DFT (PBEsol) predicts that the (100) surface plane of Mn-Fe-Ni compound MnFe2Ni3 (No. 129) (thickness t = 10.4 Å) has a magnetic moment per atom of 1.68 μ_B/atom.

DFT (PBEsol) gives the (100) surface of GdNiO3 (Pnma) (8.2 Å film) a magnetic moment per atom of 1.46 μ_B/atom.

DFT (LDA) gives a (110) slab of Ir-Co-Ni-Al compound Ir2Co2NiAl5 (approximately 8 Å in thickness, {101}-oriented in the parent tetragonal frame, silver in place of the outermost aluminum) a magnetic moment per atom of 0.08 μ_B/atom.

optPBE-vdW gives the (100) surface plane of Rh-Pt-Zn compound RhPt2Zn (No. 139) (thickness t = 5.8 Å) a magnetic moment per atom of 0.00 μ_B/atom.

DFT (r2SCAN) predicts that Hf2NbMn3 (P4/mmm) has a magnetic moment per atom of 0.35 μ_B/atom.

hybrid DFT (HSE06) predicts that a (101) slab of manganese(II) nitride (approx. thickness 11 Å, Cd instead of the outermost Mn) has a magnetic moment per atom of 1.61 μ_B/atom.

WC predicts that the (010) surface plane of MnCr2WO8 (manganese chromium tungsten oxide) (No. 65) (thickness t = 9.6 Å) (remark: not the ground state) has a magnetic moment per atom of 0.75 μ_B/atom.

hybrid DFT (HSE06) predicts that the (11-20) surface plane of Fe-Pt-Ni compound Fe2PtNi (No. 166) (thickness t = 6.5 Å) has a magnetic moment per atom of 1.94 μ_B/atom.